4H-SiC in P63mc, Ti interstitial, 4H polytype, charge +2, spin 1, about C3v symmetry, nucleus: Si with 4 C at 1.84 to 1.97 Å and 1 Ti at 2.52 Å, 2.52 Å from the atom with the most spin, mean of 3 alike | r2SCAN on HSE06 geometries | local spin population from Voronoi analysis: 0.026 electrons
Si, substitutional Cd dopant, charge 0, spin 1, about C3v symmetry, nucleus: Si with 4 Si at 2.31 to 2.36 Å, 2.31 Å from the atom with the most spin, mean of 3 alike | r2SCAN on HSE06 geometries (remark: the ground state is unsure) | local spin population from Voronoi analysis: 0.009 electrons
β-Si3N4 in P63/m, interstitial Fe, charge -2, spin 1, about Cs symmetry, nucleus: Fe with 4 Si at 2.29 to 2.42 Å and 3 N at 2.37 to 2.45 Å, part of the defect and with the most spin | r2SCAN on HSE06 geometries | local spin population from Voronoi analysis: 2.260 electrons
alpha-quartz SiO2, Au interstitial, charge 0, spin 1/2, about C1 symmetry, nucleus: Si with 4 O at 1.62 to 1.71 Å and 1 Au at 2.42 Å, 2.42 Å from the atom with the most spin | DD-PBE0 on HSE06 geometries (remark: this charge is never the stable one) | local spin population from Voronoi analysis: 0.101 electrons
monoclinic HfO2 in P21/c, F–F defect pair (F_{O}–F_{O}), charge -1, spin 1/2, on the O site with 3 Hf at a mean 2.08 Å and the O site with 3 Hf at a mean 2.08 Å, about C1 symmetry, nucleus: F with 2 Hf at 2.16 to 2.17 Å, 1 F at 2.28 Å and 2 O at 2.44 to 2.47 Å, part of the defect, 2.96 Å from the atom with the most spin | HSE06 | local spin population from Voronoi analysis: 0.007 electrons | site-projected net spin of p character (PAW sphere): 0.002 electrons